First-principles data

formula, functional, remark, activation energy relative to the separately adsorbed reactants [eV]
elementary step cyclo[C(CH(CH3)2)CHCHC(CH3)(O)CHCH]* + O* -> cyclo[C(CH(CH3)2)CHCC(CH3)(O)CHCH]* + OH* on the Ru(10-15) surface, rev-vdW-DF2, this method missed its lab check; a much lower path may exist, 1.73